Computed values

Task: estimate the G0W0@r²SCAN result for Hf3Se2 (I4/mmm).
Answer: narrowing of the bands at the Fermi level by G0W0 from r2SCAN 2 %, occupied bandwidth by G0W0 from r2SCAN 7.30 eV and quasiparticle weight Z at the Fermi level by G0W0 from r2SCAN 0.688

Q: What does r2SCAN give for Hf8N5 (P-4m2, No. 115)?
A: The density is 13.45 g/cm³, the energy above competing phases is 74 meV/atom, the cohesive energy is 7.30 eV/atom and the states at Fermi level is 0.43 per eV per atom.

Task: estimate the PBEsol result for the (120) surface plane of Hg5Pb (Pmmn, No. 59).
Answer: surface energy 0.33 J/m2

Task: estimate the HSE06 result for GeSb2Te4 (R3m, No. 160).
Answer: computed least direct gap 0.43 eV